Calculated properties

With DFT (PBEsol), we obtain for LaGd$_{3}$Cd$_{12}$ (space group P$\bar{6}$m2) a net magnetization of 1.4 μB/atom.
Calculations on Ga$_{4}$BP$_{5}$ (space group I$\bar{4}$m2) with DFT (PBEsol) (remark: without LO-TO splitting) yield an ω$_{max}$(Γ) of 628 cm⁻¹.
Calculations on C$_{5}$H$_{10}$N$_{2}$O$_{7}$P$_{2}$ (space group P$\bar{1}$) (under 2 GPa) with HSE06+D3 yield a calculated lowest direct band-gap energy E$_{dir}$ of 6.323 eV.
With v2-sregTM, we obtain for MnPdN$_{2}$ (space group I$\bar{4}$2d) (uniaxially strained by -3.6% along [100]) a DOS within ~0.2 eV of E$_{F}$ of 0.746 states/eV per atom.
Calculations on Ca$_{6}$Fe$_{2}$O (space group Fm$\bar{3}$m) with hybrid DFT (HSE06) yield a calculated E$_{gap}$ of 0.0 eV.
With hybrid DFT (HSE06), we obtain for FrKMnF5 (space group Pmmm) an aggregate shear-wave velocity V$_{S}$ of 1.430 km/s and a θ$_{D}$^el of 174.4 K.
With DFT (PBEsol), we obtain for TiVS$_{2}$ (space group P312) a calculated E$_{gap}$ of 0.0 eV.
With DFT (PBEsol), we obtain for Cr2Ru5Rh5 (space group P4mm) (P4mm order with 62% unlike pairs) a DOS within ~0.4 eV of E$_{F}$ of 1.114 states/eV per atom and an energy per atom referenced to the Pmmm atomic arrangement of -4.391 meV per atom.
With HISS, we obtain for Ti$_{2}$CrRuN$_{4}$ (space group P$\bar{6}$m2) a calculated E$_{gap}$ of 0.0 eV.
Calculations on GaSiO$_{3}$ (space group P$\bar{3}$1m) (+2.25% [1$\bar{1}$00]/[0001] shear strain) with QSGW yield a calculated E$_{gap}$ of 7.3 eV.
Calculations on Sn$_{4}$N$_{5}$ (space group C2/m) with DFT (r2SCAN) yield a ΔH$_{f}$ of 0.4 eV/atom.
With GFN1-xTB (tight binding), we obtain for Ga$_{4}$AlInN$_{6}$ (space group R3) (under biaxial strain of +1% in the (11$\bar{2}$0) plane) a ΔE vs. the undeformed cell of 1.548 meV per atom and a half-trace of the in-plane stress tensor (compression negative) of 1.813 GPa.
Calculations on HfPd$_{2}$In (space group P4/mmm) (+1.6% (001) biaxial strain, out-of-plane dimension fixed) with DFT (r2SCAN) yield a lowest Γ-point phonon frequency excluding acoustic modes (imaginary reported as negative) of 74.57 cm⁻¹.
Calculations on AgMnTiSe$_{4}$ (space group C2/m) (keeping the AgMnTiS$_{4}$ lattice) with hybrid DFT (HSE06) yield a calculated E$_{gap}$ of 0.0 eV.
With DFT (r2SCAN), we obtain for Ni$_{2}$AgS$_{4}$ (space group P2/m) (under 6 GPa) an a-axis lattice constant of 5.807 Å, a b-axis length of 6.900 Å, a unit-cell edge length c of 6.126 Å, a mass per unit volume of 5.248 g cm⁻³, an average nearest-neighbor distance of 2.239 Å and a distance from sulfur to the closest atom in its first coordination shell of 2.166 Å.
Calculations on MgScAlTe$_{4}$ (space group I$\bar{4}$) with GLLB-SC yield an electron effective mass m* of 0.56 m_0.
Calculations on Hf2TiSiC4 (space group P3m1) (P3m1 order with 30% unlike pairs) with DFT (r2SCAN) yield an electron effective mass m* of 0.71 m_0.
With PET-OMAD-S (machine-learned potential), we obtain for Ga$_{6}$AsBi$_{5}$ (space group R3) a G$_{Hill}$ of 19.98 GPa, a Young's modulus (Voigt–Reuss–Hill average) of 51.76 GPa, an elastic modulus C$_{11}$ of 70.51 GPa, an elastic modulus C$_{12}$ of 32.28 GPa, an elastic modulus C$_{13}$ of 22.10 GPa and an elastic modulus C$_{33}$ of 84.88 GPa.
With DFT (r2SCAN), we obtain for Sc$_{2}$Rh$_{4}$CdAl (space group P4/mmm) (keeping the Sc$_{2}$Rh$_{4}$TlAl lattice) a bulk modulus of 154 GPa.
Calculations on NbPt$_{2}$S$_{4}$Te$_{2}$ (space group C2/m) with MVS yield a calculated E$_{gap}$ of 0.0 eV.
Calculations on spinel Ni$_{2}$GeO$_{4}$ (uniaxially strained by -3% along [110]) with vdW-DF2 yield a net magnetization of 0.6 μB/atom.
Calculations on Cs2TeO3 (space group P321) with HSEsol yield a calculated E$_{gap}$ of 4.6 eV.
With optB88-vdW, we obtain for O (space group Cmcm) (initial symmetry P$\bar{1}$) an atomic volume of 11 Å³/atom.
Calculations on C$_{23}$H$_{12}$F$_{3}$NO$_{6}$Te$_{4}$ (space group P$\bar{1}$) with DFT-LDA yield a direction-averaged hole mass m$_{h}$ (harmonic mean) of 1.956 m_0.
Calculations on EuMg$_{2}$La (space group Fm$\bar{3}$m) with BLYP+U+SOC yield a DOS within ~0.2 eV of E$_{F}$ of 1.027 states/eV per atom, a maximum local spin moment of 6.756 Bohr magnetons and a maximum absolute site-resolved orbital moment m$_{orb}$ of 0.029 Bohr magnetons.
With DFT (PBEsol), we obtain for HfTaRu2O8 (space group C2/m) (remark: doubtful) an atomic volume of 11 Å³/atom.
With DFT (r2SCAN), we obtain for Pb$_{2}$LiCuS$_{2}$F$_{2}$ (space group P$\bar{4}$m2) (under biaxial strain of -2.4% in the (001) plane) a direction-averaged hole mass m$_{h}$ (harmonic mean) of 1.097 m_0, a ΔE vs. the undeformed cell of 7.371 meV per atom and a half-trace of the in-plane stress tensor (compression negative) of -2.627 GPa.
Calculations on CrPt$_{4}$Ni$_{3}$ (space group I4/mmm) (uniaxially strained by -3.6% along [001]) with DFT (r2SCAN) (remark: doubtful) yield an atomic volume of 13 Å³/atom.
With optB88-vdW, we obtain for MnSnS$_{3}$ (space group P2$_{1}$/m) (FM) a net magnetization of 0.8 μB/atom.
With TM, we obtain for Sr$_{2}$CaMgCl$_{8}$ (space group Cmmm) an atomic volume of 29 Å³/atom.
With RPA@r2SCAN, we obtain for BeRuSi (space group I4mm) a ΔH$_{f}$ of -0.6 eV/atom.
With DFT (PBEsol), we obtain for Ta$_{4}$ZrFe$_{5}$ (space group P4/mmm) (under 6 GPa) a bulk modulus of 246 GPa.